Computed values

Task: estimate the r2SCAN+rVV10 result for Ba2LaGeSe5 in Cmc21.
Answer: Bader partial charge averaged over Ba sites 1.47 e, Bader partial charge averaged over La sites 1.83 e, Bader partial charge averaged over Ge sites 0.76 e and Bader partial charge averaged over Se sites -1.11 e

Q: What does r2SCAN meta-GGA give for MgSnO3 in No. 140?
A: The Bader partial charge averaged over Mg sites is 1.78 e, the Bader partial charge averaged over Sn sites is 2.63 e and the Bader partial charge averaged over O sites is -1.47 e.